{"compound": "AlBCu2S4", "space_group": "I-4", "method": "DFT-r2SCAN", "E_hull [meV/atom]": 12, "cohesive energy [eV atom⁻¹]": 4.37, "crystal density [g/cc]": 3.77}
{"compound": "CaLa2O6Ti", "space_group": "R-3", "method": "DFT-HSE06", "calculated lowest direct bandgap [eV]": 5.02, "calculated E_g^SOC [eV]": 4.97}
{"compound": "Ni5SiY3", "space_group": "Imma", "method": "DFT-r2SCAN", "Im ε_inter at ħω = 0.5 eV": 76, "Im ε_inter at ħω = 0.75 eV": 54, "Im ε_inter at ħω = 1 eV": 36, "Im ε_inter at ħω = 1.25 eV": 27, "Im ε_inter at ħω = 1.5 eV": 25, "Im ε_inter at ħω = 2 eV": 17}
{"compound": "BiNNiSr2", "space_group": "P4/mmm", "method": "DFT-r2SCAN", "Sr 4d contribution to N(E_F) in states per eV per Sr atom": 0.10, "Ni 3d contribution to N(E_F) in states per eV per Ni atom": 0.65, "Bi 6s contribution to N(E_F) in states per eV per Bi atom": 0.011, "Bi 6p contribution to N(E_F) in states per eV per Bi atom": 0.29, "N 2p contribution to N(E_F) in states per eV per N atom": 0.39}
{"compound": "AgGe2PdSr", "space_group": "I-4m2", "method": "DFT-r2SCAN", "occupation n_4d per Pd atom": 9.4, "occupied Pd 4d band center relative to the Fermi level [eV]": -3.05, "occupation n_4d per Ag atom": 9.8, "occupied Ag 4d band center relative to the Fermi level [eV]": -5.33, "occupation n_4s per Ge atom": 1.5, "occupied Ge 4s band center relative to the Fermi level [eV]": -8.68}
{"compound": "ordered Sr0.5Ca0.5HfO3", "space_group": "Imm2", "method": "DFT-r2SCAN", "nearest-neighbour Hf–O distance [angstrom]": 2.07, "nearest-neighbour Ca–O distance [angstrom]": 2.38, "nearest-neighbour Sr–O distance [angstrom]": 2.44}
{"compound": "CaGa4Mg", "space_group": "Immm", "method": "DFT-r2SCAN", "free-carrier plasma energy without interband screening [eV]": 4.57, "minimum unscreened plasma energy over polarizations [eV]": 4.12, "energy of the lowest plasmon mode [eV]": 13.35, "percentage of solar radiation absorbed by an opaque slab [%]": 38, "T_vis of a 10 nm film [%]": 9, "width of the hyperbolic frequency range [eV]": 0.00}
{"compound": "GaMn2", "space_group": "Pnma", "method": "DFT-r2SCAN", "electronic DOS at the Fermi energy [per eV per atom]": 0.58}
{"compound": "La2CoSb4", "space_group": "P-4m2", "method": "r²SCAN+rVV10", "occupation n_5d per La atom": 2.2, "occupation n_4f per La atom": 0.2, "occupied La 4f band center relative to the Fermi level [eV]": -1.51, "occupation n_3d per Co atom": 7.8, "occupied Co 3d band center relative to the Fermi level [eV]": -2.53, "occupation n_5s per Sb atom": 1.6}
{"compound": "In4Pd15Pt", "space_group": "P4/mmm", "method": "DFT-r2SCAN", "absorption cross section per particle volume (C_abs/V) for a small sphere immersed in water, 400 to 700 nm [μm²/μm³]": 17, "absorption cross section per particle volume (C_abs/V) for a small sphere immersed in water, 700 to 1350 nm [μm²/μm³]": 4.3}
{"compound": "Fr2MgH4", "space_group": "I4/mmm", "method": "DFT-HSE06", "calculated band gap E_g [eV]": 3.67}
{"compound": "BaMg5", "space_group": "P6/mmm", "method": "DFT-r2SCAN", "mean Bader effective charge Q_B of Ba [e]": 1.05, "mean Bader effective charge Q_B of Mg [e]": -0.21}
{"compound": "Mn12P7Zr2", "space_group": "P-6", "method": "DFT-r2SCAN", "largest magnetic moment from the spin density integrated over an atomic sphere [μ_B]": 3.60}
{"compound": "Ag2Ge4La3Pt2", "space_group": "Immm", "method": "DFT-r2SCAN", "remark": "metallic, and in good metals electrons carry most of the heat", "Pugh ratio (K/G)": 2.61, "speed of sound (longitudinal) [km/s]": 4.04, "shear-wave speed c_s [km/s]": 2.03, "average sound speed v_avg [km/s]": 2.28, "Debye temperature T_D [K]": 242, "minimum lattice contribution to the thermal conductivity [W/m-K]": 0.57}
{"compound": "Mg8RuSn2", "space_group": "Immm", "method": "DFT-r2SCAN", "absorption cross section per particle volume (C_abs/V) for a small sphere immersed in water, 400 to 700 nm [μm²/μm³]": 9.3, "absorption cross section per particle volume (C_abs/V) for a small sphere immersed in water, 700 to 1350 nm [μm²/μm³]": 4.4}
{"compound": "GdInMg", "space_group": "P-62m", "method": "DFT-r2SCAN", "occupation n_5d per Gd atom": 2.2, "occupied Gd 5d band center relative to the Fermi level [eV]": -1.81, "occupation n_4f per Gd atom": 7.0, "occupied Gd 4f band center relative to the Fermi level [eV]": -5.94, "occupation n_5s per In atom": 1.3, "occupied In 5s band center relative to the Fermi level [eV]": -5.89}